According to HSE06 hybrid DFT, BaAl2Po4 [I422] has an effective mass of electrons of 0.27 m₀.